Within r2SCAN+rVV10, the HBr adsorption complex on an amorphous SiO$_2$ surface carrying Si-CH$_3$ groups (4.1 groups/nm²) (adsorbed without dissociation, 0.69/nm²) (remark: one small patch, and a learned potential made the glass) is found to have an adsorbate charge state from Bader charge analysis (net charge, electron gain negative) of -0.01 e and an E$_{vac}$(after adsorption) − E$_{vac}$(before adsorption) of 0.11 eV.
the dissociation of adsorbed CCHC(C)O into adsorbed CCC(C)O and H on Mo(110) was studied in RPBE//rev-vdW-DF2, where its intrinsic activation energy of the surface step, from the adsorbed reactant equals 1.15 eV.
Within transition-state theory on r2SCAN+rVV10, the reaction Si-O + H2O → Si-OH + H-O of one molecule with one Si-O bond in Zn$_2$SiO$_4$ glass (scission of one typical 1.66 Å bond, first shell of attacked Si: 4 O, of departing O: 2 Si + 1 Zn, O-centered angles involving this bond 120° and 121°) (remark: not checked against measurements; a learned potential made the glass; other bonds change too; may be several orders of magnitude too high; the search is unsure in glasses with a metal; the highest of 2 saddles; rough, as the saddle's unstable mode wasn't resolved; includes a lasting rearrangement of the glass; no tunnelling or back reaction) is found to have a base-10 logarithm of the per-bond reaction rate in s⁻¹ under equilibrium with the gas phase (p = 1 bar, T = 25 °C) of -21.0.
The hydrogen-hydrogen pair ($\mathrm{H_{i}}$–$\mathrm{H_{i}}$) in beta-Si$_3$N$_4$ (space group No. 176) (charge -1, spin 1/2, about Cs symmetry, nucleus: Si with 4 N at 1.71 to 1.73 Å, 3.13 Å from the atom with the most spin, mean of 2 alike) was studied in hybrid DFT (HSE06) (remark: this charge is never the stable one; the isotropic part lacks core polarization), where its isotropic hyperfine interaction with the ²⁹Si nucleus equals -87.8 MHz and its axial spin-dipolar term b of the ²⁹Si A-tensor (A∥ = a$_{iso}$ + 2b) equals -3.80 MHz.
the Σ3 (55-7)/(-1-13)[1-10] asymmetric tilt grain boundary in rock-salt TiN was studied in r2SCAN + Landauer transport (remark: this method missed its lab check on pure metals' clean boundaries; may not be converged), where its resistance-area product equals 1.31 fΩ m², its mean electron reflectance with the (55$\bar{7}$) grain as the incident side equals 63.5 %, its mean electron reflectance with the ($\bar{1}$$\bar{1}$3) grain as the incident side equals 61.4 % and its area-normalised Landauer conductance, G/A equals 0.4782 ×10¹⁵ S/m².
Zn-site Mg with added H close to the a-HfO$_2$/a-InGaZn$_4$O$_7$ interface (2.3 Å into the a-InGaZn$_4$O$_7$ from interface 1) was studied in DFT (r2SCAN) (remark: one site in one model; not checked against measurements), where its energy gain on capture of a free H atom (positive if bound), Fermi level at the a-InGaZn$_4$O$_7$ valence band maximum equals 4.60 eV, its energy gain on capture of a free H atom (positive if bound), Fermi level at the centre of the a-InGaZn$_4$O$_7$ gap equals 3.94 eV and its H binding energy with E$_F$ at the conduction band edge of a-InGaZn$_4$O$_7$ (free-atom reference, positive = bound) equals 3.28 eV.
Within r2SCAN+rVV10, the etch step F2(g) → F (on a further Si) + F (on the site's own Si), with the surface's Si-Si (the named bond) and Si-Si parted (the first reaction of F2 near the Si-Si back bond of (*Si)2SiF2; once the site has reacted with 1 HF) on Si(111), with one H on each top Si atom (1.15 nm² cell) (remark: this method missed its lab check on barriers; another bond may react more easily; no saddle was found) is found to have a ΔE‡ relative to the initial state of 0.00 eV.
Within r2SCAN+rVV10, the reaction AlBr* + 2 F* → Al vacancy + AlF2Br(g) at a top Al atom (originally bonded to 3 F and 3 O) on fluorinated α-Al2O3(0001), with 10.2 F per nm² (in a rebuilt form of the surface, 1.37 nm² cell) (remark: not checked against measurements; the starting site has a lower form; the surface has many rebuilt forms, and lower ones may exist) is found to have an energy change on desorption of the etch product of 4.66 eV.
one F atom replacing one O atom in amorphous In-Ga-Zn oxide (In:Ga:Zn atomic ratio 1:3:2) (on a threefold-coordinated O site with Ga (1.84, 1.85 Å) and Zn (1.99 Å) neighbors in the pristine host) was studied in DD-PBE0 (remark: a learned potential made the glass; not checked against measurements; one site in one model), where its O vacancy filling energy relative to ½F$_2$ (q = 0 empty, q = +1 filled, E$_F$ at the CBM, negative if exothermic) equals -3.21 eV and its O vacancy filling energy relative to ½F$_2$ (q = +2 empty, q = +1 filled, E$_F$ at the CBM, negative if exothermic) equals -5.16 eV.
Within DFT (r2SCAN), an In atom (with a share of the trapped electrons; neighbours O at 2.14, 2.22, 2.24, 2.41 and 2.47 Å; nearest metal Zn at 2.61 Å; 2.01 Å from the defect) at an O vacancy holding one H (charge -1; as H on metal; the missing O was bonded to 3 In and 1 Zn; nearest metals Zn at 1.7 Å, In at 2.0 Å, In at 2.3 Å, In at 2.3 Å and Zn at 3.0 Å) in amorphous InGaZnO4 (remark: a learned potential made the glass; it may ionize in a larger cell; metals trap two of the electrons, and in HSE06 such forms are almost never as stable as charge +1) is found to have a sphere-projected s population difference for the same atom (defective minus defect-free) of 0.14.
the hydrolytic cleavage of the Si-Si bond of Si(SiH$_3$)$_2$(OH)-SiH$_3$ in liquid water (cluster model for Si) (microsolvated by 3 additional waters, in pure water, associative channel) was studied in ωB97M-V/SMD//B3LYP-D4 (remark: this method missed its lab check), where its electronic energy of the reactant complex relative to the isolated reactants equals -33.4 kJ/mol, its ΔE$_{elec}$ of TS1 (Si–O formation, 2 H transfers) vs. separated reactants equals 48.1 kJ/mol, its electronic energy of the adduct intermediate relative to the separated reactants equals 41.7 kJ/mol, its electronic energy of the second transition state relative to the separated reactants (Si-Si breaks and 2 H transfers) equals 61.9 kJ/mol and its electronic energy of the product complex relative to the isolated reactants equals -113.9 kJ/mol.
Within ωB97M-V//ωB97X-D3(BJ), the gas-phase dissociation C3H8 → nPr + H (parent molecule: propane) (remark: not checked against measurements) is found to have a ΔE$_{diss}$(0 K) of 4.28 eV.